N₂NbY in P6₃/mmc, No. 194; r2SCAN meta-GGA (remark: no self-trapped carrier was found); stabilisation energy of the self-trapped hole relative to the delocalised hole 0.00 eV
Be₂MgN₂ in P-3m1, No. 164; r2SCAN meta-GGA (remark: no self-trapped carrier was found); stabilisation energy of the self-trapped hole relative to the delocalised hole 0.00 eV